DFT results

As2S3 (space group P-1, triclinic), atomically thin sheet, 1 layer | LDA | electron affinity χ 3.43 eV